{"formula": "SnPbSi6", "sg": "R3m", "xc": "DFT (PBE)", "elastic tensor component C44 [GPa]": 38.72}